Calculated properties

* C6H2Br2N2O (P212121): rVV10 electron effective mass 4.08 m_e
* TaAlCo4Mo2 (P-4m2): PBEsol+DMFT largest long-lived d-shell local moment in the paramagnetic state 0.310 μ_B, largest instantaneous d-shell magnetic moment 1.738 μ_B, quasiparticle mass enhancement factor m*/m_b 1.381